DFT results

r2SCAN predicts that the As-H pair (As on Si's site and interstitial H) in NiSi in Pnma (MnP type structure, 96-site supercell, 5.14 Å apart, sharing no host neighbours, H beside 3 Ni and 2 Si) has a shortest H-Ni interatomic distance of 1.66 angstrom.